DFT results

Q: What does DFT-r2SCAN give for Hf diffusion along the coincidence interface of Ir(111) with Ti-terminated TiN(111) (matched at 16:13 surface cells, rotated by 13.9°, TiN strained by 0.8% and 0.8%) (remark: this method missed its lab check; an idealized interface; metastable, as the host can rebuild around the defect)?
A: The segregation energy from its most stable site in bulk Ir (negative if bound) is 0.05 eV.